Compound; Symmetry; experiment; Method; Result
Ge4Hf4Ni; C2/m; -; DFT (r2SCAN); "plasma frequency 3.12 eV; rms Fermi velocity 3.60 ×10⁵ m/s; resistivity times mean free path 19.9 ×10⁻¹⁶ Ω m²; lowest plasma frequency 3.01 eV; highest plasma frequency 3.30 eV; resistivity times mean free path along best axis 17.3 ×10⁻¹⁶ Ω m²"
Au2PdY; Fmmm; -; DFT (r2SCAN); "width of hyperbolic range 0.00 eV; mean interband ε2 from 800 to 2500 nm 20"
F6YZn; Fm-3m; -; DFT (r2SCAN); "unscreened plasma energy of free electrons 1.90 eV; lowest plasmon 1.55 eV; width of clear window above plasmon 0.98 eV; sunlight absorbed by an opaque piece 69 %; daylight through a 10 nm film 98 %; mean interband ε2 from 800 to 2500 nm 0.65"
C10H16O10Zn; P-1; -; r2SCAN+rVV10; "elastic constant (C24) -2.2 GPa; elastic constant (C25) 0.3 GPa; elastic constant (C26) 8.8 GPa; elastic constant (C34) -1.0 GPa; elastic constant (C35) 23.1 GPa; elastic constant (C36) 2.8 GPa"
pectolite (Ca2HNaO9Si3); -; -; DFT (r2SCAN); "field gradient Vzz (Na) -0.93 ×10²¹ V/m²; field gradient's asymmetry (Na) 0.37; quadrupole coupling size (Na) 2.33 MHz; highest NQR line (Na) 1.19 MHz; field gradient Vzz (H) 1.56 ×10²¹ V/m²; field gradient's asymmetry (H) 0.16"
LaCo2Cu; R3m; -; DFT (r2SCAN); "quadrupole coupling size (Cu) 32.8 MHz; highest NQR line (Cu) 16.4 MHz"
BiPd5; Cmme; -; DFT (r2SCAN); "states at the Fermi level per eV per atom of its element (Pd 4d) 0.48; states at the Fermi level per eV per atom of its element (Bi 6s) 0.17; states at the Fermi level per eV per atom of its element (Bi 6p) 0.39"
Ba3CaCo2O8; P-3m1; -; r2SCAN+U; "bulk over shear modulus 2.46; longitudinal sound speed 4.91 km/s; transverse sound speed 2.52 km/s; mean sound speed 2.83 km/s; Debye temperature 332 K; minimum lattice thermal conductivity 0.86 W/(m K)"
Au4SrZn; C2/m; -; DFT (r2SCAN); states at Fermi level with spin-orbit coupling 0.34 per eV per atom
Al2NiPt5; Pbam; -; DFT (r2SCAN); "magnetisation 0.14 T; spin polarisation at Fermi level -29 %"
BaMgIrIn2; P4/mmm; -; DFT (r2SCAN); states at the Fermi level 0.45 per eV per atom
cubic germanium telluride; Fm-3m; GeTe (R3m): bulk modulus = 49.9 GPa; r2SCAN+rVV10; "gap slope with pressure -73.3 meV/GPa; theoretical gap slope with log volume 4.09 eV; theoretical least direct gap slope with log volume 4.09 eV; hydrostatic bulk modulus 55.8 GPa"